When the reaction Na-O + H2 → Na-H + H-O of one molecule with one Na-O bond in amorphous-phase Na2Si2O5 (at one 2.34 Å bond picked for a low transition state and for a low product, with the attacked Na bonded to 4 O, and the leaving O to 1 Si and 3 Na at angles of 101°, 104° and 135° to the bond, in the product) is calculated with r²SCAN+rVV10 (remark: a learned potential made the glass; other bonds change too; the attacked bond doesn't fully break), the Na–O distance (attacked atom to leaving atom) is 2.70 Å, the internuclear distance r between the target sodium and the molecule's hydrogen atom that attacks it is 2.26 Å, the distance between the attacking H of the molecule and the transferred H is 4.14 Å and the distance d(O–H) between the leaving and transferred atoms is 1.00 Å.